First-principles data

r2SCAN+rVV10 predicts that a surface Si atom (bonded to 3 Ge, and to Ru of the adsorbate; 0.4 Å below the adsorbate-free surface's top heavy atom) beside intact adsorbed RuCp2 on clean Si0.5Ge0.5(100)-p(2×2) with buckled dimers (coverage = 0.82/nm2) (remark: one random arrangement of the alloy; partly dissociated, with a bond stretched by over 18%) has a smallest bonded Si–Ge distance of 2.38 angstrom, a max. Si-Ge bond distance of 2.50 angstrom and a r(Si_surf–Ru_ads) of 2.50 angstrom.